Simulation summary

[GFN1-xTB (tight binding)] NbWS4 [Cm, no. 8]: mean density of states in a window of roughly ±0.2 eV centred on EF = 0.720 states/eV per atom
[r²SCAN] Cu2GeS3 [Imm2, no. 44]: unit-cell edge length a = 3.746 Å, b = 11.10 Å, c = 5.277 Å, calculated density = 4.478 g/cm³, average nearest-neighbor distance = 2.246 Å, minimum distance from Ge to its nearest neighbors = 2.210 Å [measured: Cu2GeS3 (tetragonal): density = 4.43 g/cm³ (300 K, low-temperature allotrope)]
[HSE06+D3] InSeCl7 [P1], at 3 GPa: longest In–neighbour distance in the first coordination sphere = 2.378 Å, volume change = -17.89 %
[GGA-PBEsol] Pb3Cd2Te5 [R-3m, no. 166]: calculated energy band gap = 0.00 eV